{"formula": "AlGaSb2 (001)–RhGa interface", "xc": "r²SCAN", "interfacial energy [J m⁻²]": 0.68}